Computed values

At the ωB97X-D3(BJ) level, the protonolysis reaction NbF5 + CH3C(O)OH → Nb(CH3C(O)O)F4 + HF in the gas phase shows a distance between the Nb and F atoms of the reacting bond in the first reactant of 1.87 Å, a MBO of the reacting Nb–F bond in reactant 1 of 0.93, a net charge on the Nb atom in reactant 1 by Hirshfeld partitioning of 1.16 e, a second reactant's reacting H–O bond length of 0.97 Å and a Mayer bond order of the second reactant's reacting hydrogen–oxygen bond of 0.95.